Task: estimate the r2SCAN+U fit to orders, mean field result for the lithium cobalt fluoride LiCoF4 (Pnc2) (transition: Néel).
Answer: mean-field T_N from exchange constants fitted to magnetic orderings 192 K

Task: estimate the r2SCAN+rVV10 fit to orders, mean field result for the thallium manganese bromide Tl3MnBr5 (C2/c) (transition: Néel).
Answer: mean-field T_N from exchange constants fitted to magnetic orderings 35 K